Q: What does LDA give for SnPbSr2O6 (space group I4/m, tetragonal)?
A: The electron effective mass m* is 0.23 m_0.

Task: estimate the LDA result for cubic perovskite rubidium magnesium trifluoride.
Answer: electron effective mass m* 0.46 m_0